| crystal | space group | system | theory | remark | formation energy E_f [eV] |
|---|---|---|---|---|---|
| Sc4GaAl2N7 | #8 | neutral point defect V_Sc (site 1 of 4), 28-site supercell, all Δμ = 0 relative to the elemental phases | DFT-PBEsol | doubtful | 9.48 |
| MgYSn2 | I-42m | neutral Mg interstitial, 32-atom cell, from the pure elements | hybrid DFT (HSE06) | doubtful: it includes the strain energy of another functional's geometry | 1.09 |